Within r²SCAN+rVV10, a slab model of the tetragonal Hf0.5Zr0.5O2 (112) surface (P42/nmc, free-standing, 8 cation layers) (3.6 x 3.6 x 5.2 Å reference cell for hkl, interleaved Hf and Zr planes, top and bottom surfaces each with 1 H2O adsorbed per 37 Å² cell) (remark: not checked against measurements; it may have no barrier to the lower form; sensitive to the arrangement of H; only metastable) is found to have a mean metal–ligand bond distance ⟨d⟩ in metal layer 1 numbered from the termination with the higher vacuum level of 2.081 Å, a mean metal–ligand bond distance ⟨d⟩ in metal layer 2 numbered from the termination with the higher vacuum level of 2.110 Å, a mean metal–ligand bond distance ⟨d⟩ in metal layer 3 numbered from the termination with the higher vacuum level of 2.175 Å, a mean metal–ligand bond distance ⟨d⟩ in metal layer 4 numbered from the termination with the higher vacuum level of 2.137 Å, a mean metal–ligand bond distance ⟨d⟩ in metal layer 5 numbered from the termination with the higher vacuum level of 2.144 Å and a mean metal–ligand bond distance ⟨d⟩ in metal layer 6 numbered from the termination with the higher vacuum level of 2.171 Å.
Within r²SCAN+rVV10, a freestanding HfO2 membrane with (-101) faces and 4 cation layers, derived from the monoclinic P21/c polymorph (no adsorbates) (remark: not checked against measurements; the film left that phase as it relaxed, and what it became depends on the search) is found to have a mean cation–anion bond length in cation layer 1 (numbered from the surface, average of the two faces) of 2.042 Å and a mean cation–anion bond length in cation layer 2 (numbered from the surface, average of the two faces) of 2.151 Å.
a polar o-phase (Pca21) ZrO2 (001) film with 2 layers of metal ions and vacuum on both sides (polarization along c, 1 OH⁻ adsorbed on the positive surface and 1 H⁺ on the negative surface per 27 Å² cell) was studied in r²SCAN+rVV10 (remark: not checked against measurements; it may have no barrier to the lower form; only metastable), where its average bond distance in metal layer 1 counting from the positively polarised surface equals 2.088 Å and its average bond distance in metal layer 2 counting from the positively polarised surface equals 2.105 Å.